Calculated properties

Calculations on the potassium lanthanum chloride K3LaCl6 (No. 14) with HSE yield a calculated band gap E_g of 6.87 eV.
With r²SCAN, we obtain for the zirconium palladium germanide ZrPdGe (No. 11) a calculated band gap E_g of 0.00 eV.
Calculations on the lithium silver ruthenium fluoride LiAg2RuF8 (No. 10) with HSE yield a calculated band gap E_g of 0.19 eV.
With HSE, we obtain for the barium aluminum titanium oxide Ba3Al10TiO20 (No. 12) a calculated band gap E_g of 5.11 eV.